DFT results

Compound, Space group, Case, Theory, Remark, Result
Ti3PO2, "P-3m1, trigonal", -, HISS, -, average DOS within approximately ±0.2 eV of the Fermi level 0.572 states/eV per atom
WNb3CN2, "Imm2, orthorhombic", -, BEEF-vdW, -, average DOS within approximately ±0.2 eV of the Fermi level 0.369 states/eV per atom
SnTi3, "Pm-3m, cubic", under biaxial strain of +2.4% in the (110) plane, PBEsol, -, average DOS within approximately ±0.2 eV of the Fermi level 1.502 states/eV per atom; average band velocity magnitude at EF 1.822 10⁵ m/s; strain energy per atom 14.80 meV/atom; mean in-plane stress (negative in compression) 5.433 GPa
VMnFeGa, F-43m, +3.6% uniaxial strain along [111], WC, -, average DOS within approximately ±0.2 eV of the Fermi level 0.678 states/eV per atom; average band velocity magnitude at EF 1.884 10⁵ m/s; DOS spin polarization near EF -87.57 %; maximum local spin moment 0.843 Bohr magnetons
Ir6TiZr, "Fm-3m, cubic", -, r2SCAN, -, average DOS within approximately ±0.2 eV of the Fermi level 0.700 states/eV per atom
AlZn5Ag2, "I4/mmm, tetragonal", I4mm before relaxation, WC, -, average DOS within approximately ±0.2 eV of the Fermi level 0.311 states/eV per atom
Cu5AgP, "P4/mmm, tetragonal", -, WC, -, average DOS within approximately ±0.2 eV of the Fermi level 0.337 states/eV per atom
SnSc4Se3, "Cmmm, orthorhombic", under biaxial strain of -0.75% in the (010) plane, r2SCAN+SOC, -, average DOS within approximately ±0.2 eV of the Fermi level 0.445 states/eV per atom
BaBiO3, Pm-3m, -, PBEsol, -, average DOS within approximately ±0.2 eV of the Fermi level 0.162 states/eV per atom
Pd2ZrSc3, "P4/mmm, tetragonal", -, PBEsol, -, average DOS within approximately ±0.2 eV of the Fermi level 0.931 states/eV per atom; arithmetic mean of the Voigt and Reuss shear moduli 39.36 GPa; E_VRH 104.2 GPa; C11 152.1 GPa; C12 78.18 GPa; C13 79.99 GPa
HgZn3MnZr, "R3m, rhombohedral", -, HSE12s, -, average DOS within approximately ±0.2 eV of the Fermi level 0.653 states/eV per atom; DOS spin polarization near EF -25.59 %; maximum local spin moment 4.399 Bohr magnetons
CoNiZrHf, "F-43m, cubic", -, r2SCAN, "doubtful: a missing or small moment may come from starting with too little spin, or none", average DOS within approximately ±0.2 eV of the Fermi level 0.953 states/eV per atom; average band velocity magnitude at EF 3.670 10⁵ m/s; arithmetic mean of the Voigt and Reuss shear moduli 42.99 GPa; E_VRH 118.4 GPa; C11 217.5 GPa; C12 133.0 GPa
Nb5TiB3, "R3, rhombohedral", -, r2SCAN, -, average DOS within approximately ±0.2 eV of the Fermi level 0.616 states/eV per atom
ZrCoGa5, P4/mmm, -, r2SCAN, -, average DOS within approximately ±0.2 eV of the Fermi level 0.344 states/eV per atom
MnMoVGe, "F-43m, cubic", -, PBEsol+SOC, not the ground state; doubtful, average DOS within approximately ±0.2 eV of the Fermi level 0.827 states/eV per atom; maximum local spin moment 1.884 Bohr magnetons; maximum absolute site-resolved orbital moment m_orb 0.042 Bohr magnetons
ZnV2CrN, "P4/mmm, tetragonal", -, PBEsol, -, average DOS within approximately ±0.2 eV of the Fermi level 1.198 states/eV per atom; DOS spin polarization near EF -5.44 %; arithmetic mean of the Voigt and Reuss shear moduli 67.30 GPa; E_VRH 184.0 GPa; C11 362.7 GPa; C12 173.5 GPa
Au2Rh2Ca4CN, "I4/mmm, tetragonal", using the Sr4Rh2Au2CN cell parameters, r2SCAN, -, average DOS within approximately ±0.2 eV of the Fermi level 0.296 states/eV per atom; arithmetic mean of the Voigt and Reuss shear moduli 27.20 GPa; E_VRH 67.80 GPa; C11 66.01 GPa; C12 11.30 GPa; C13 15.37 GPa
Mg4Rh2PtAu, R-3m, +0.5% biaxial strain in the (0001) plane, MS0, -, average DOS within approximately ±0.2 eV of the Fermi level 0.148 states/eV per atom
Al5Mn2Mo, "I4/mmm, tetragonal", uniaxially strained by -4.5% along [100], SCAN+rVV10, -, average DOS within approximately ±0.2 eV of the Fermi level 0.460 states/eV per atom; DOS spin polarization near EF 15.19 %; maximum local spin moment 2.757 Bohr magnetons
YReNi4, F-43m, -, r2SCAN, -, average DOS within approximately ±0.2 eV of the Fermi level 0.771 states/eV per atom; DOS spin polarization near EF -67.97 %; maximum local spin moment 1.962 Bohr magnetons
RhCo4, "I4/m, tetragonal", at 8 GPa, r2SCAN, -, average DOS within approximately ±0.2 eV of the Fermi level 0.818 states/eV per atom; DOS spin polarization near EF -66.40 %; maximum local spin moment 1.947 Bohr magnetons
calcium digermanide (CaGe2), "P4_2/mnm, tetragonal", -, r2SCAN, -, average DOS within approximately ±0.2 eV of the Fermi level 0.279 states/eV per atom
NiCo3Y2Si4, "C222, orthorhombic", -, PBEsol, doubtful, average DOS within approximately ±0.2 eV of the Fermi level 0.709 states/eV per atom
Ni3MoGe2Si2, "Amm2, orthorhombic", -, MS2, -, average DOS within approximately ±0.2 eV of the Fermi level 0.560 states/eV per atom